Calculated properties

orthorhombic ordered SrIn0.25Ga0.75 [Pmm2] by r2SCAN -> ε1 at 633 nm -1.1, absorptive part ε2 of the complex permittivity for 633 nm light 11
Y2RhIrIn4 [Amm2] by r2SCAN -> ε1 at 633 nm 0.77, absorptive part ε2 of the complex permittivity for 633 nm light 17
filled beta-Mn-type Pt2Mo3N by r2SCAN -> ε1 at 633 nm 2.1, absorptive part ε2 of the complex permittivity for 633 nm light 40
Y4CuS2 [Cmcm] by r2SCAN -> ε1 at 633 nm -0.19, absorptive part ε2 of the complex permittivity for 633 nm light 7.8